DFT results

compound  symmetry  theory  E_form [eV/atom]
tetragonal Sc3PdNi2  P4/mmm  rev-vdW-DF2  -0.66
rhombohedral Mn3W3Si2  R32  AM05  -0.26